{"compound": "GeZnO2", "space_group": "Cmmm", "method": "r2SCAN", "mass density [g/cm3]": 4.713, "nearest-neighbor distance averaged over all atoms [Å]": 1.961, "a [Å]": 8.328, "b [Å]": 8.855, "c-axis lattice parameter [Å]": 3.249, "avg. NN distance at the Ge site (4 neighbors) [Å]": 2.257}
{"compound": "Mg2Sn3O8", "space_group": "C2/m", "method": "PBEsol", "mass density [g/cm3]": 5.439, "nearest-neighbor distance averaged over all atoms [Å]": 2.043, "a [Å]": 10.04, "b [Å]": 6.140, "c-axis lattice parameter [Å]": 5.367, "conventional unit-cell parameter β [deg]": 100.6}